{"compound": "isolated Re atom adsorbed on Si(111) capped by a full monolayer of CH3, one per top Si atom", "system": "unreacted with the surface", "method": "rev-vdW-DF2", "remark": "the same calculation in r2SCAN+rVV10 missed its lab check; rests on an intact structure that is metastable against reacting with the surface", "E_bind vs. free atom (> 0 if bound) [eV]": 0.14}
{"compound": "single Rh adatom on clean Ge(100)-p(2×2) with buckled dimers", "system": "including reactions with the surface", "method": "r2SCAN+rVV10", "remark": "this method missed its lab check; an atom lies within the surface; it reacts with the surface, and a lower structure may well be missing", "E_bind vs. free atom (> 0 if bound) [eV]": 6.04}
{"compound": "a single Ni adatom on hydroxylated monoclinic HfO2(-111), with 2.3 terminal OH and 2.3 bridging OH per nm²", "system": "unreacted with the surface", "method": "rev-vdW-DF2", "remark": "the same calculation in r2SCAN+rVV10 missed its lab check; the program warned about an electronic state", "E_bind vs. free atom (> 0 if bound) [eV]": 2.98}
{"compound": "isolated In adatom on a 1T-PtSe2 monolayer", "system": "unreacted with the surface", "method": "r2SCAN+rVV10", "remark": "this method missed its lab check", "E_bind vs. free atom (> 0 if bound) [eV]": 1.82}
{"compound": "single Au adatom on bare rutile TiO2(110)", "system": "unreacted with the surface", "method": "rev-vdW-DF2", "remark": "the same calculation in r2SCAN+rVV10 missed its lab check; depends on the slab's thickness", "E_bind vs. free atom (> 0 if bound) [eV]": 0.76}
{"compound": "single zinc atom on the (0001) face of cobalt", "system": "unreacted with the surface", "method": "r2SCAN+rVV10", "remark": "this method missed its lab check", "E_bind vs. free atom (> 0 if bound) [eV]": 1.76}
{"compound": "single niobium adatom on bare TiN(111) ending in Ti", "system": "unreacted with the surface", "method": "RPBE", "remark": "the same calculation in r2SCAN+rVV10 missed its lab check; the program warned about an electronic state; the slab's magnetism may be an artefact", "E_bind vs. free atom (> 0 if bound) [eV]": 5.01}